Task: estimate the rev-vdW-DF2 result for C2H4* → 2 CH2* on Ru(10-15).
Answer: C–C distance at the transition state (breaking bond) 2.06 angstrom, imaginary frequency of the transition state (magnitude, rigid slab) 454 1/cm, Bader charge on the adsorbate in the transition state (net) -0.50 e and ZPVE correction to the forward barrier height -0.09 eV

Task: estimate the hybrid DFT (HSE06) result for the complex formed by Sn on the Si site and a vacancy on the O sublattice in quartz (SiO2) (P3221, #154) (net spin 0 μB at charge 0 and 1 μB at charge -1) (remark: such energies were too low in their lab check).
Answer: vertical electron photoionization energy of the defect in charge state -1 3.05 eV and vertical optical emission energy, defect to valence band, charge -1 before capture 4.77 eV

Q: What does rev-vdW-DF2 give for CH2C(CH2)NCHC adsorbed on Ni-terminated δ-Ni2Si(100) (axes b < a < c) (remark: the surface itself rearranges)?
A: The shortest C–Si bond length between adsorbate and surface is 1.88 angstrom, the shortest C–Ni bond length between adsorbate and surface is 1.96 angstrom, the shortest N–Si bond length between adsorbate and surface is 1.89 angstrom, the maximum C-C bond length within the adsorbate is 1.48 angstrom and the longest C–N bond in the adsorbed species is 1.44 angstrom.

Q: What does ωB97M-V/SMD//B3LYP-D4 give for the SiON wet-etch step in which HF and H3O⁺ jointly cleave the Si-O bond of the model cluster Si(NHSiH3)2(OH)-OSiH3 in water (3 further explicit waters, etchant at 1 mol/L, its parts already together, associative path) (remark: this method missed its lab check; in ωB97M-V/SMD it lies below a neighboring minimum, so is no barrier from that side)?
A: The ΔG_TS4 relative to the sum of the isolated reactants (transfer of 2 H, T = 25 °C) is -11.6 kJ/mol.

Q: What does LAK on r2SCAN geometries give for an O atom (bonded to 2 In and 2 Ga at 1.92 to 2.38 Å) in amorphous InGaZnO4 (cooled at 270 K/ps) (defect-free, quenched sample 5) (remark: such values missed their lab check; a learned potential made the glass)?
A: The oxygen-17 quadrupolar coupling C_Q is -2.26 MHz.

Q: What does DFT (r2SCAN) give for B on the Si site in 4H-SiC (4H polytype, charge -1, on the Si site with 4 C at 1.89 to 1.90 Å) (remark: such values missed their lab check; the frozen core may make Si's shifts 10 to 20% too large)?
A: The Si 2p binding-energy shift from the defect-free crystal in the initial-state approximation (average of 12 atoms 3.0 Å from the defect center) is -0.48 eV.

Q: What does optB88-vdW//r2SCAN+rVV10 give for Mo(C6H6)2 adsorbed on a full inhibitor layer of acetylacetone (enol) (bound by Hacac → C5H7O2* + ½ H2; 3.4 per nm²) on bare TiN(100) (1.78 nm² cell) (remark: not checked against measurements; a structure isn't fully relaxed; its electronic state is in doubt)?
A: The E_ads of the molecule (negative = bound) is -0.74 eV.

Task: estimate the RPBE//rev-vdW-DF2 result for Me-amd loss from adsorbed Al(Me-amd)(CH3), giving Al(CH3)* + Me-amd*, on Al/Rh-terminated RhAl(110) (Me-amd: N,N'-dimethylacetamidinate).
Answer: activation energy from the adsorbed reactant 0.55 eV

Q: What does transition-state theory on rev-vdW-DF2//r2SCAN+rVV10 give for the reaction Ru(tmm)(CO)3 → Ru(tmm)(CO)2* + CO (Ru(tmm)(CO)3 = tricarbonyl(trimethylenemethane)ruthenium) at a full inhibitor layer of ethanol (bound by EtOH + OH* → C2H5O* + H2O; 5.9 per nm²), less one molecule per cell, on non-crystalline HfO2 with 6.7 surface OH groups per square nanometer (1.19 nm² cell, gas at 10 Pa) (remark: not checked against measurements; one patch of a glass that a learned potential made; with estimated vibrations)?
A: The Arrhenius Ea of the reaction from the adsorbed state at 250 °C is 2.42 eV, the base-10 logarithm of the unimolecular rate constant from the adsorbed state in s⁻¹ at 250 °C is -10.1, the lg(k_rev/s⁻¹), T = 250 °C is 11.5, the kB T² d ln k_des/dT for the gaseous product at 250 °C is 0.32 eV, the 250 °C desorption rate constant of the gaseous product, as log10(k/s⁻¹) is 10.8 and the lg of the reactive collision probability at the surface at 250 °C is -24.8.

Task: estimate the r2SCAN ΔSCF on r2SCAN+rVV10 geometries result for a surface Si atom (bonded to 3 Si, and to C of the adsorbate; 0.3 Å below the adsorbate-free surface's top heavy atom; one of 2 alike) beside intact adsorbed aniline on clean Si(100)-p(2×2) with buckled dimers (coverage 0.85 per nm²).
Answer: binding energy Eb of the silicon 2p3/2 level with respect to the vacuum level of the surface without adsorbates (calibrated to one measured line) 104.42 eV, ΔEB(Si 2p3/2) relative to the substrate line 0.18 eV, initial-state contribution to the Si 2p3/2 core-level shift relative to the substrate peak 0.09 eV and final-state contribution to the Si 2p3/2 core-level shift relative to the substrate peak 0.09 eV

Q: What does hybrid DFT (HSE06) give for the complex formed by an O interstitial and an O interstitial in α-Al2O3 (charge +2, spin 1, about C1 symmetry)?
A: The net unpaired spin on all aluminum atoms combined is -0.02 electrons and the net unpaired spin on all oxygen atoms combined is 2.02 electrons.

Task: estimate the HISS result for N on O's site in amorphous In-Ga-Zn oxide (In:Ga:Zn = 3:1:1) (at an O site originally bonded to In at 2.09 Å, In at 2.12 Å, In at 2.15 Å) (remark: a learned potential made the glass; not checked against measurements, and a related check on crystals missed; one site in one model).
Answer: (+1/-1) charge transition level below the CBM 0.74 eV and (+1/-1) charge transition level above the VBM 2.49 eV

Task: estimate the PBEsol on rescaled r2SCAN geometries result for a substrate-free layer, 1.22 nm thick, parallel to the (100) plane of PtAl (P213, #198) (10 atomic layers, both faces Al/Pt-terminated and cut 0.92 Å above the next Al/Pt layer) (remark: not checked against measurements).
Answer: energy per atom relative to the bulk crystal at 0 K 0.245 eV atom⁻¹ and effective surface energy γ_eff at 0 K (excess energy per nominal area) 1.66 J/m2

Q: What does optB88-vdW//rev-vdW-DF2 give for the reaction Rh(Me-amd)(CO)2(g) + 6 N2O(g) → Rh(s) + 4 CO2(g) + 2 HCN(g) + 7/2 H2(g) + 6 N2(g) (Me-amd: N,N'-dimethylacetamidinate) (remark: this method missed its lab check, putting depositions too far uphill)?
A: The electronic reaction energy ΔEr is -11.65 eV, the ΔrG at 200 °C, pi = 1 bar for every gas is -18.16 eV, the ΔrG at 300 °C, pi = 1 bar for every gas is -19.29 eV and the ΔrG at 400 °C, pi = 1 bar for every gas is -20.43 eV.

Q: What does HSE06-D3(BJ)//r2SCAN+rVV10 give for the ligand transfer F* + SiCl2(CH3)2 → Cl* + SiFCl(CH3)2, which hands Cl to a top Zr atom (originally bonded to 5 F and 3 O) on fluorinated monoclinic ZrO2(-111) surface at a F coverage of 18.0 nm⁻² (1.33 nm² cell) (remark: r2SCAN+rVV10 missed its lab check on barriers; the product has a lower form; the starting site has a lower form; the surface is metastable, as it has a lower form)?
A: The overall activation barrier including product desorption (maximum energy increase from any state to a subsequent one) is 1.41 eV.

Q: What does DFT (r2SCAN) give for D019 MoRh3 (r2SCAN structure)?
A: The average Fermi velocity is 4.38 ×10⁵ m/s.

Q: What does HSE06 ΔSCF on r2SCAN geometries give for a Ga atom (with a share of the trapped electrons; neighbours O at 1.90, 1.94 and 1.98 Å; nearest metal In at 2.64 Å; 3.4 Å from the defect) at interstitial H (charge -1; as a hydroxyl; nearest metals Zn at 2.3 Å, Ga at 2.4 Å, Ga at 2.4 Å, In at 2.8 Å and In at 2.9 Å) in non-crystalline In–Ga–Zn oxide with [In]:[Ga]:[Zn] = 2:2:1 (remark: not checked against measurements; a learned potential made the glass; it may ionize in a larger cell; metals trap two of the electrons, and in HSE06 such forms are almost never as stable as charge +1; without the cell's charged background, about 0.2 eV higher per unit of positive charge)?
A: The Ga 2p core-level binding energy shift relative to the Ga average in the defect-free film is -0.60 eV.

Task: estimate the r2SCAN+rVV10 result for wurtzite AlN co-doped with B (8.33% of cation sites) and La (8.33% of cation sites) (stress-free, one quasi-random Al40B4La4N48 cell, single domain) (remark: this method missed its lab check).
Answer: 33 component of the piezoelectric strain tensor d 7.5 pm/V, 31 component of the piezoelectric strain tensor d -3.2 pm/V, 15 component of the piezoelectric strain tensor d -4.8 pm/V and substrate-clamped piezoelectric response d33,f along c 5.17 pm/V

Task: estimate the optB88-vdW//rev-vdW-DF2 result for the reaction Mo(CH2CHCH2)Cp(CO)2(g) + 3 CH3OH(g) → Mo(s) + 8/3 CH3CHCH2(g) + 3 HCHO(g) + 2 CO(g) (remark: this method missed its lab check, putting depositions too far uphill).
Answer: electronic reaction energy ΔEr 3.85 eV, ΔrG at 200 °C, pi = 1 bar for every gas 0.50 eV, ΔrG at 300 °C, pi = 1 bar for every gas -0.10 eV and ΔrG at 400 °C, pi = 1 bar for every gas -0.70 eV

Q: What does ωB97X-D3(BJ) give for the homogeneous gas-phase protolytic reaction between SiCl(CH3)3 and HI producing SiI(CH3)3 and HCl?
A: The Δ‡S at 298 K and 1 bar (singlet PES, referenced to separated reactants) is -137.8 J/(mol K) and the ZPVE term in the enthalpy barrier for the singlet channel with respect to infinitely separated reactants is 3.4 kJ/mol.

Task: estimate the ωB97X-D3(BJ) result for gaseous Ti(NH2)4⁺ (doublet, cation of: tetraamidotitanium).
Answer: vibrational zero-point energy 2.693 eV

Task: estimate the transition-state theory on r2SCAN+rVV10 result for the reaction SiH4(g) → SiH3* + H* (dissociative adsorption) at the two atoms of one dimer (bare Ge and bare Ge) on clean Ge(001)-(2×1) under −3.0% biaxial strain (2.41 nm² cell) (remark: this method missed its lab check on barriers).
Answer: log10 of the rate in s⁻¹ per unoccupied site for gas-phase reactant at 1 Torr crossing the barrier at 300 °C 0.5, log10 of the rate in s⁻¹ per unoccupied site for gas-phase reactant at 1 Torr crossing the barrier at 400 °C 0.9, log10 of the rate in s⁻¹ per unoccupied site for gas-phase reactant at 1 Torr crossing the barrier at 500 °C 1.3, log10 of the surface reaction rate constant in s⁻¹, starting from the adsorbed state, at 300 °C 7.0, log10 of the surface reaction rate constant in s⁻¹, starting from the adsorbed state, at 400 °C 7.7 and log10 of the surface reaction rate constant in s⁻¹, starting from the adsorbed state, at 500 °C 8.2

Q: What does ωB97X-D3(BJ) give for the reactant complex of the gas-phase ligand exchange AlH(CH3)2 + Al(C2H5)3 → Al(C2H5)(CH3)2 + AlH(C2H5)2 (singlet)?
A: The Al–H separation for the bond created by the reaction is 3.34 angstrom and the Mayer bond order (MBO) of the Al–H bond created during the reaction is 0.00.

Q: What does ωB97M-V//r2SCAN+rVV10 give for the reaction Mg* + F* + HNMe2(g) → Mg(NMe2)* + HF(g) at a top Mg atom (originally bonded to 5 F) on MgF2 (110) surface (1.58 nm² cell) (remark: not checked against measurements)?
A: The ΔE of ligand uptake is 2.42 eV.